First-principles data

When La4Au3Li (space group Pmm2) is calculated with HSE06 hybrid DFT, the density of states within about 0.2 eV of the Fermi energy is 0.653 states/eV per atom. We ran v2-sregTM on Co4CuAl5 (space group R-3m) (+1% equibiaxial strain in (0001)) and found that its density of states within about 0.2 eV of the Fermi energy is 0.600 states/eV per atom. We ran DFT-LDA on Ta4Al (space group Fmmm) and found that its density of states within about 0.2 eV of the Fermi energy is 1.120 states/eV per atom. When Sr2Ti2O5 (space group P4/mmm) is calculated with HSE06 hybrid DFT, the density of states within about 0.2 eV of the Fermi energy is 0.154 states/eV per atom, the second-order elastic constant C11 is 334.3 GPa, the second-order elastic constant C12 is 135.1 GPa, the second-order elastic constant C13 is 76.82 GPa, the second-order elastic constant C33 is 166.0 GPa and the second-order elastic constant C44 is -50.93 GPa. When Ta3Cu5 (space group P4/mmm) is calculated with r2SCAN meta-GGA, the density of states within about 0.2 eV of the Fermi energy is 0.774 states/eV per atom. We ran vdW-DF-C09 on CrCu2Pd (space group Fm-3m) (remark: not the ground state) and found that its density of states within about 0.2 eV of the Fermi energy is 0.943 states/eV per atom, its Fermi-surface average of vF is 2.739 10⁵ m/s, its spin polarization ratio near the Fermi energy is 51.29 % and its highest spin magnetic moment among all atomic sites is 3.499 μ_B. We ran rMS-RPBEl on Hf6CuGa2 (space group P-62m) (at a pressure of 8 GPa) and found that its density of states within about 0.2 eV of the Fermi energy is 0.909 states/eV per atom. We ran optB88-vdW on InB4P4Sb (space group Imm2) and found that its density of states within about 0.2 eV of the Fermi energy is 0.074 states/eV per atom. We ran DFT (PBEsol) on Mn4GeC2As (space group P-6m2) and found that its density of states within about 0.2 eV of the Fermi energy is 0.612 states/eV per atom, its spin polarization ratio near the Fermi energy is -27.39 % and its highest spin magnetic moment among all atomic sites is 1.677 μ_B. When Nb2Se (space group P4/nmm) is calculated with rev-vdW-DF2, the density of states within about 0.2 eV of the Fermi energy is 0.657 states/eV per atom. When HfPtCuIn (space group F-43m) is calculated with r2SCAN meta-GGA, the density of states within about 0.2 eV of the Fermi energy is 0.336 states/eV per atom, the Fermi-surface average of vF is 4.972 10⁵ m/s, the G_Hill is 41.42 GPa, the Young's modulus (Voigt–Reuss–Hill average) is 114.7 GPa, the second-order elastic constant C11 is 184.7 GPa and the second-order elastic constant C12 is 155.3 GPa. We ran mBEEF on FeCo2Ga (space group Fm-3m) (-0.8% biaxial strain in the (001) plane) and found that its density of states within about 0.2 eV of the Fermi energy is 0.309 states/eV per atom, its Fermi-surface average of vF is 5.611 10⁵ m/s, its spin polarization ratio near the Fermi energy is 26.59 %, its highest spin magnetic moment among all atomic sites is 2.859 μ_B, its E_strain is 1.523 meV atom⁻¹ and its average in-plane normal stress (+ tensile, − compressive) is -2.437 GPa.